First-principles data

Task: estimate the r2SCAN result for Ta4Ti3VFe4 (No. 10) (remark: doubtful).
Answer: νH 0.282, longitudinal wave velocity of the polycrystalline aggregate 5.149 km s⁻¹, polycrystalline transverse sound velocity 2.838 km s⁻¹ and elastic Debye temperature θD 383.4 K

Q: What does r2SCAN give for the (110) surface of Rb2NaRhF6 (Fm-3m) (12.0 Å film)?
A: The γ_surf is 0.5 J/m².

Task: estimate the HLE16 result for Bi substituting for S (site 7 of 8) in ZnS (P3m1) (1 in 24).
Answer: largest on-site spin moment 0.382 Bohr magnetons

Task: estimate the r2SCAN+SOC result for a gallium atom occupying a silicon lattice site (Ga(Si)) in IrPtSi4 (No. 70) (1 in 16).
Answer: density of states N(E) averaged over approximately EF ± 0.4 eV 0.237 states/eV per atom

Task: estimate the PBEsol result for MgSc6Cu5(010) surface (No. 65) (6.9 Å film).
Answer: γ_surf 1.4 J/m²

Task: estimate the r2SCAN+rVV10 result for PtGaSi(100) surface (No. 129) (10.2 Å film).
Answer: γ_surf 1.4 J/m²

Q: What does r2SCAN+SOC give for BaSrSi(110) surface (No. 216) (13.6 Å film) (remark: doubtful: it includes the strain energy of another functional's geometry)?
A: The γ_surf is 0.6 J/m².

Task: estimate the HISS result for CdZn2O3(010) surface (No. 9) (5.0 Å film).
Answer: theoretical smallest valence-to-conduction band gap at the same k-point 3.125 eV

Q: What does PBEsol give for LiCe2O3H(100) surface (No. 71) (3.4 Å film)?
A: The net magnetization is 0.3 μ_B/atom.

Q: What does HSE06 give for In5Al2As7 (No. 119)?
A: The theoretical largest energy gap near the Fermi level is 0.939 eV and the theoretical E_LUMO − E_HOMO is 0.939 eV.

Q: What does r2SCAN give for a neutral aluminum vacancy defect (Vac(Al)) (site 3 of 6) in PtNiCu2Al6 (No. 156) (30-atom cell, from the pure elements)?
A: The E_form is 1.8 eV.

Q: What does LDA give for a sheet of InGa3Se3S (Pm) (2 layers)?
A: The E_vac − E_CBM is 4.4 eV.